Computed values

Calculations on the MgPb$_{2}$SSe$_{2}$ (100) surface (Imm2) (film thickness 10.2 Å) with r²SCAN+SOC yield an ionization energy of 4.27 eV.